DFT results

compound, symmetry, case, method, remark, result
Al5Mo, #167, 0.2 at.% Al-rich, PBEsol + dilute-defect thermodynamics, the same calculation in r2SCAN missed its lab check on diffusion in compounds; a lower path may exist, effective activation energy of Al interstitial diffusion along the c axis at 300 °C (formation + migration) 4.73 eV; effective activation energy of Mo interstitial diffusion along the c axis at 300 °C (formation + migration) 7.88 eV
Al3V, #139, "off-stoichiometric, +0.2 at.% V, Strukturbericht D0_22", PBEsol + dilute-defect thermodynamics, the same calculation in r2SCAN missed its lab check on diffusion in compounds; a lower path may exist, effective activation energy of Al interstitial diffusion along the c axis at 300 °C (formation + migration) 6.30 eV; effective activation energy of V interstitial diffusion along the c axis at 300 °C (formation + migration) 5.92 eV
Al3Sc, #221, 0.2 at.% Al-rich, PBEsol + dilute-defect thermodynamics, the same calculation in r2SCAN missed its lab check on diffusion in compounds; no saddle was resolved above the path's highest minimum; the saddle point is unconfirmed, "apparent activation energy for interstitial-mediated diffusion at 300 °C, Al interstitial, formation plus migration 2.82 eV"